DFT results

| compound | case | functional | remark | result |
|---|---|---|---|---|
| Ru(CH2CHCHCH)* → Ru* + CH2CHCHCH* on the Ru(10-11) surface | - | harmonic transition-state theory on rev-vdW-DF2 | this method missed its lab check on barriers; the barrier may be too low, as DFT didn't follow the whole path | log10 of the forward rate constant in s⁻¹ (200 °C) 5.4; log10 of the forward rate constant in s⁻¹ (300 °C) 6.7; log10 of the forward rate constant in s⁻¹ (400 °C) 7.6; log10 of the backward rate constant in s⁻¹ (300 °C, per site at unit coverages) 5.2 |
| the reaction CH* → C* + H* on Ir(211) | - | harmonic transition-state theory on rev-vdW-DF2 | this method missed its lab check on barriers | log10 of the forward rate constant in s⁻¹ (200 °C) 4.4; log10 of the forward rate constant in s⁻¹ (300 °C) 6.0; log10 of the forward rate constant in s⁻¹ (400 °C) 7.1; log10 of the backward rate constant in s⁻¹ (300 °C, per site at unit coverages) 5.6 |
| MoCl5* → MoCl4* + Cl* on Mo(110) already carrying 3.6 × 10¹⁴ CH3/cm² | 1.12 nm² cell | harmonic transition-state theory on r2SCAN+rVV10//rev-vdW-DF2 | the same calculation in rev-vdW-DF2 missed its lab check on clean surfaces' barriers; a bond is so stretched that an adsorbate may be little more than its pieces; an adsorbed state may be short-lived; it may split as it lands; the saddle has no imaginary mode on a rigid slab; the layer rearranges into a higher form than its reference, and a lower one may exist; may be too fast, as any rise to the separated fragments isn't counted | log10 of the forward rate constant in s⁻¹ (200 °C) 10.6; log10 of the forward rate constant in s⁻¹ (300 °C) 10.9; log10 of the forward rate constant in s⁻¹ (400 °C) 11.2 |
| CO2* → CO* + O* on Rh(211) precovered with 15.0 O/nm² | 1.07 nm² cell | harmonic transition-state theory on rev-vdW-DF2 | this method missed its lab check on clean surfaces' barriers; the surface itself rearranges; the barrier may be too high, as the path starts above the reactants' lowest state; the layer rearranges into a higher form than its reference, and a lower one may exist; the search may have missed a lower arrangement of the layer | log10 of the forward rate constant in s⁻¹ (200 °C) -15.6; log10 of the forward rate constant in s⁻¹ (300 °C) -11.1; log10 of the forward rate constant in s⁻¹ (400 °C) -7.9 |